Simulation summary

r2SCAN gives TaZrYO6 (P-31c, trigonal) (remark: doubtful) a directional harmonic mean hole mass ⟨1/mh*⟩⁻¹ of 1.615 m₀.
SevenNet-l3i5 (machine-learned potential) gives TmAgSe2 (R-3m, rhombohedral) (remark: doubtful: it relaxed to a cell whose proportions differ from the given one's by over 8%) a frequency of the lowest Γ-point optical mode (negative values denote imaginary frequencies) of 38.78 cm-1.
r2SCAN+SOC gives Ca2Pt2Ga (Immm) a density of states N(E) averaged over approximately EF ± 0.2 eV of 0.374 states/eV per atom.
rSCAN gives CoGaGe (P4/nmm) (+2.4% biaxial strain in the (001) plane) a theoretical band-gap energy of 0.00 eV.
PET-OMat-S (machine-learned potential) predicts that Al4NiPt4Ru (Amm2, orthorhombic) has an average volume per atom of 14.9 Å^3/atom.
PET-OMat-S (machine-learned potential) gives ZrCoSi (P63mc) a ΔEf of -0.75 eV per atom.
PBEsol predicts that Co7Fe (Fm-3m, cubic) (-1% biaxial strain in the (001) plane) has a net spin moment of 1.71 μ_B/atom.
LDA predicts that Ti4CdCaO8 (Amm2, orthorhombic) has a theoretical band-gap energy of 0.00 eV.